DFT results

transition-state theory on ωB97M-V//r2SCAN+rVV10 run on amorphous Al2O3 surface with an OH density of 7.2 nm⁻², reaction [C2H5O]* + Mo(NtBu)2(NMe2)2 → NMe2* + [C2H5O]Mo(NtBu)2(NMe2) (Mo(NtBu)2(NMe2)2 = bis(tert-butylimido)bis(dimethylamido)molybdenum) at a full inhibitor layer of ethanol (bound by EtOH + OH* → C2H5O* + H2O; 5.4 per nm²), less one molecule per cell,, lateral cell area 1.11 nm², under 10 Pa of gas (remark: not checked against measurements; from a constrained structure, not a true saddle; one patch of a glass that a learned potential made; the constraint may raise the top; the slab has a lower form; with estimated vibrations) finished: log10 of the reaction probability per collision (250 °C) = -18.2
transition-state theory on HSE06-D3(BJ)//r2SCAN+rVV10 run on Si(100)-(2×1):OH,H (one pair per dimer, OH confined to one side of the dimer row), reaction O-[C3H9Si]* + Ru(EtCp)2 → O-Ru(EtCp)* + [C3H9Si]EtCp (Ru(EtCp)2 = bis(ethylcyclopentadienyl)ruthenium) at a full inhibitor layer of (dimethylamino)trimethylsilane (bound by SiMe3(NMe2) + H* → SiC3H9* + C2H7N; 3.4 per nm²), lateral cell area 1.18 nm², under 10 Pa of gas (remark: not checked against measurements; from a constrained structure, not a true saddle; with estimated vibrations) finished: log10 of the reaction probability per collision (250 °C) = -68.3
transition-state theory with Eckart tunneling on ωB97M-V//ωB97X-D3(BJ) run on the gas-phase reaction HfI4 + cyclo[CH2SiH2CH2SiH2] → Hf(CH2SiH2CH2SiH2I)I3, second reactant: a molecular model of a carbosilane ring of two Si; surface modeled: a low-k organosilicate (remark: not checked against measurements; another of the model's groups binds in the highest saddle, which may lie too low) finished: log10 of the reaction probability per collision (100 °C, high-pressure limit) = -18.8, log10 of the reaction probability per collision (200 °C, high-pressure limit) = -16.0, log10 of the reaction probability per collision (300 °C, high-pressure limit) = -14.2, log10 of the reaction probability per collision (400 °C, high-pressure limit) = -12.9
transition-state theory on optB88-vdW//r2SCAN+rVV10 run on bare Ru(0001) surface, reaction RuO4 → RuO3* + O* at a full inhibitor layer of ethanol (bound by EtOH → C2H5O* + ½ H2; 5.7 per nm²), lateral cell area 1.57 nm², under 10 Pa of gas (remark: not checked against measurements; a higher saddle may lie on the way; from a constrained structure, not a true saddle; its electronic state is in doubt; the inhibitors move aside, over an unknown barrier; with estimated vibrations) finished: log10 of the reaction probability per collision (250 °C) = 0.0
transition-state theory on optB88-vdW//r2SCAN+rVV10 run on hydroxylated m-ZrO2(-111) with 4.5 × 10¹⁴ bridging OH/cm², reaction [C2H5O]* + MoO2Cl2 → Cl* + [C2H5O]MoO2Cl at a full inhibitor layer of ethanol (bound by EtOH + OH* → C2H5O* + H2O; 4.5 per nm²), lateral cell area 1.33 nm², under 10 Pa of gas (remark: not checked against measurements; no saddle was found; the products lie above the transition state; with estimated vibrations) finished: log10 of the reaction probability per collision (400 °C) = -0.1
transition-state theory with Eckart tunneling on ωB97M-V//ωB97X-D3(BJ) run on protonolysis channel of the gas-phase NbCl5 + CH3CH(CH3)OH reaction leading to Nb(CH3CH(CH3)O)Cl4 + HCl (remark: this method missed its lab check on rates; overstated, as the saddle lies below the reactants) finished: log10 of the reaction probability per collision (100 °C, high-pressure limit) = -4.2, log10 of the reaction probability per collision (200 °C, high-pressure limit) = -4.6, log10 of the reaction probability per collision (300 °C, high-pressure limit) = -4.8, log10 of the reaction probability per collision (400 °C, high-pressure limit) = -4.9
transition-state theory on r2SCAN+rVV10 run on bare TiN(100), reaction RuO4 → RuO3* + O* at a full inhibitor layer of thiophene (bound by thiophene → C4H3S* + ½ H2; 3.9 per nm²), less one molecule per cell,, 1.78 nm² cell, gas at 10 Pa (remark: not checked against measurements; an unconfirmed saddle; its electronic state is in doubt; other bonds change too; with estimated vibrations) finished: log10 of the reaction probability per collision (250 °C) = 0.0
transition-state theory on rev-vdW-DF2//r2SCAN+rVV10 run on bare Mo(110) surface, reaction [C4H9O3P]H* + MoOCl4 → [C4H9O3P]MoOCl3* + HCl at a full inhibitor layer of butylphosphonic acid (bound by BuPO3H2 → PC4H10O3* + ½ H2; 5.9 per nm²), lateral cell area 1.54 nm², under 10 Pa of gas (remark: not checked against measurements; each molecule is taken to wait as the bound ion; from a constrained structure, not a true saddle; its electronic state is in doubt; with estimated vibrations) finished: log10 of the reaction probability per collision (400 °C) = -31.7
transition-state theory on optB88-vdW//r2SCAN+rVV10 run on bare W(110) surface, reaction Mo(PhEt)2 → C16H19Mo* + H* (by C-H scission; Mo(PhEt)2 = bis(ethylbenzene)molybdenum) at a full inhibitor layer of aniline (bound by aniline → C6H6N* + ½ H2; 2.0 per nm²), less one molecule per cell,, lateral cell area 1.48 nm², under 10 Pa of gas (remark: not checked against measurements; a structure isn't fully relaxed; with estimated vibrations) finished: log10 of the reaction probability per collision (250 °C) = 0.0
transition-state theory with Eckart tunneling on ωB97M-V//ωB97X-D3(BJ) run on gas-phase insertion reaction of SiH2 with RhH(CO)4 giving Rh(SiH3)(CO)4 (remark: this method missed its lab check on rates; a lower saddle may exist; overstated, as the saddle lies below the reactants; may be far slower at low pressure) finished: log10 of the reaction probability per collision (100 °C, high-pressure limit) = 0.0, log10 of the reaction probability per collision (200 °C, high-pressure limit) = -0.3, log10 of the reaction probability per collision (300 °C, high-pressure limit) = -0.8, log10 of the reaction probability per collision (400 °C, high-pressure limit) = -1.2
transition-state theory on optB88-vdW//r2SCAN+rVV10 run on bare Cu(111), reaction [C4H9S]* + MoCl5 → Cl* + [C4H9S]MoCl4 at a full inhibitor layer of butanethiol (bound by BuSH → C4H9S* + ½ H2; 6.1 per nm²), 1.48 nm² cell, gas at 10 Pa (remark: not checked against measurements; a higher saddle may lie on the way; an inhibitor lifts off the surface, over an unknown barrier; from a constrained structure, not a true saddle; includes a rearrangement of the surface; the top may be a constrained point on the way into the layer; with estimated vibrations) finished: log10 of the reaction probability per collision (400 °C) = -15.0
transition-state theory on r2SCAN+rVV10 run on amorphous HfO2 surface with an OH density of 6.7 nm⁻², reaction OH* + Hhfac → hfac* + H2O (Hhfac = hexafluoroacetylacetone (enol)), lateral cell area 1.19 nm², under 10 Pa of gas (remark: this method missed its lab check on sticking probabilities; one patch of a glass that a learned potential made; with estimated vibrations) finished: log10 of the reaction probability per collision (250 °C) = 0.0
transition-state theory with Eckart tunneling on ωB97M-V//ωB97X-D3(BJ) run on gas-phase addition MoO2(acac)2 + H2O → MoO(acac)2(OH)2, acac: acetylacetonate (remark: not checked against measurements; may be far slower at low pressure) finished: log10 of the reaction probability per collision (100 °C, high-pressure limit) = -20.6, log10 of the reaction probability per collision (200 °C, high-pressure limit) = -17.4, log10 of the reaction probability per collision (300 °C, high-pressure limit) = -15.3, log10 of the reaction probability per collision (400 °C, high-pressure limit) = -13.8
transition-state theory on optB88-vdW//r2SCAN+rVV10 run on amorphous MoO3 with 4.1 OH per nm² (a model of molybdenum's native oxide), reaction O-H* + Ru(dmpd)2 → O-Ru(dmpd)* + Hdmpd (Ru(dmpd)2 = bis(2,4-dimethylpentadienyl)ruthenium), 1.46 nm² cell, gas at 10 Pa (remark: r2SCAN+rVV10 missed its lab check on sticking probabilities; an upper limit; from a constrained structure, not a true saddle; one patch of a glass that a learned potential made; with estimated vibrations) finished: log10 of the reaction probability per collision (250 °C) = -6.8
transition-state theory with Eckart tunneling on ωB97M-V//ωB97X-D3(BJ) run on gas-phase reaction MoCl5 + Si(NH2)(OSiH3)3 → Mo(NHSi(OSiH3)3)Cl4 + HCl, second reactant: a molecular model of an amino group on oxide; surface modeled: silicon oxynitride (remark: not checked against measurements) finished: log10 of the reaction probability per collision (100 °C, high-pressure limit) = -8.8, log10 of the reaction probability per collision (200 °C, high-pressure limit) = -8.6, log10 of the reaction probability per collision (300 °C, high-pressure limit) = -8.4, log10 of the reaction probability per collision (400 °C, high-pressure limit) = -8.3
transition-state theory with Eckart tunneling on ωB97M-V//ωB97X-D3(BJ) run on the gas-phase protolysis MoOF4 + HCl → MoOClF3 + HF (remark: this method missed its lab check on rates; part of the path wasn't followed, so the barrier may be higher) finished: log10 of the reaction probability per collision (100 °C, high-pressure limit) = -10.8, log10 of the reaction probability per collision (200 °C, high-pressure limit) = -9.4, log10 of the reaction probability per collision (300 °C, high-pressure limit) = -8.4, log10 of the reaction probability per collision (400 °C, high-pressure limit) = -7.7
transition-state theory on r2SCAN+rVV10 run on amorphous Si3N4 with 4.3×10¹⁴ cm⁻² NH2 and 4.3×10¹⁴ cm⁻² NH, reaction N-H* + SiHCl3 → N-SiHCl2* + HCl, lateral cell area 1.16 nm², under 10 Pa of gas (remark: this method missed its lab check on sticking probabilities; its edge-sharing tetrahedra may be unusually reactive; one patch of a glass that a learned potential made; the slab has a lower form) finished: log10 of the reaction probability per collision (250 °C) = -1.8
transition-state theory with Eckart tunneling on ωB97M-V//ωB97X-D3(BJ) run on the gas-phase ligand exchange GeH4 + Al(CH3)3 → GeH3CH3 + AlH(CH3)2 (remark: not checked against measurements) finished: log10 of the reaction probability per collision (100 °C, high-pressure limit) = -20.8, log10 of the reaction probability per collision (200 °C, high-pressure limit) = -17.3, log10 of the reaction probability per collision (300 °C, high-pressure limit) = -15.0, log10 of the reaction probability per collision (400 °C, high-pressure limit) = -13.3
transition-state theory with Eckart tunneling on ωB97M-V//ωB97X-D3(BJ) run on gas-phase abstraction MoH2Cp2 + CH3 → MoHCp2 + CH4 (remark: not checked against measurements) finished: log10 of the reaction probability per collision (100 °C, high-pressure limit) = -4.0, log10 of the reaction probability per collision (200 °C, high-pressure limit) = -3.8, log10 of the reaction probability per collision (300 °C, high-pressure limit) = -3.6, log10 of the reaction probability per collision (400 °C, high-pressure limit) = -3.5
transition-state theory with Eckart tunneling on ωB97M-V//ωB97X-D3(BJ) run on homogeneous gas reaction in which Pt(CH3)2(CO) oxidatively adds NH3 to afford PtH(CH3)2(NH2)(CO) (remark: this method missed its lab check on rates; may be far slower at low pressure) finished: log10 of the reaction probability per collision (100 °C, high-pressure limit) = -18.6, log10 of the reaction probability per collision (200 °C, high-pressure limit) = -15.6, log10 of the reaction probability per collision (300 °C, high-pressure limit) = -13.6, log10 of the reaction probability per collision (400 °C, high-pressure limit) = -12.2
transition-state theory with Eckart tunneling on ωB97M-V//ωB97X-D3(BJ) run on gas-phase ligand exchange SiH3N(CH3)2 + AlH3 → SiH4 + AlH2(N(CH3)2) (remark: not checked against measurements; overstated, as the saddle lies below the reactants) finished: log10 of the reaction probability per collision (100 °C, high-pressure limit) = -0.2, log10 of the reaction probability per collision (200 °C, high-pressure limit) = -0.9, log10 of the reaction probability per collision (300 °C, high-pressure limit) = -1.5, log10 of the reaction probability per collision (400 °C, high-pressure limit) = -2.0
transition-state theory on r2SCAN+rVV10 run on AlN(0001) with θ(NH2) = 0.75 and θ(NH3) = 0.25 per top-layer Al atom, reaction N-H* + MoO2(acac)2 → N-MoO2(acac)* + Hacac (MoO2(acac)2 = bis(acetylacetonato)dioxomolybdenum), lateral cell area 1.00 nm², under 10 Pa of gas (remark: this method missed its lab check on sticking probabilities; a higher saddle may lie on the way; an unconfirmed saddle; an upper limit; from a constrained structure, not a true saddle; the polar slab has an unscreened field) finished: log10 of the reaction probability per collision (250 °C) = -16.1
transition-state theory with Eckart tunneling on ωB97M-V//ωB97X-D3(BJ) run on gas-phase ligand-exchange reaction SiH(CH3)3 + SiH2Cl2 → SiHCl(CH3)2 + SiH2ClCH3 (remark: not checked against measurements) finished: log10 of the reaction probability per collision (100 °C, high-pressure limit) = -36.9, log10 of the reaction probability per collision (200 °C, high-pressure limit) = -30.3, log10 of the reaction probability per collision (300 °C, high-pressure limit) = -26.1, log10 of the reaction probability per collision (400 °C, high-pressure limit) = -23.0
transition-state theory with Eckart tunneling on ωB97M-V//ωB97X-D3(BJ) run on the gas-phase reaction Si(CH3)3(N(CH3)2) + cyclo[NHSiH2NHSiH2] → Si(CH3)3(cyclo[NSiH2NHSiH2]) + HN(CH3)2, second reactant: a molecular model of a silazane ring of two Si; surface modeled: silicon nitride (remark: not checked against measurements; a structure keeps a stray imaginary mode) finished: log10 of the reaction probability per collision (100 °C, high-pressure limit) = -22.0, log10 of the reaction probability per collision (200 °C, high-pressure limit) = -18.8, log10 of the reaction probability per collision (300 °C, high-pressure limit) = -16.7, log10 of the reaction probability per collision (400 °C, high-pressure limit) = -15.2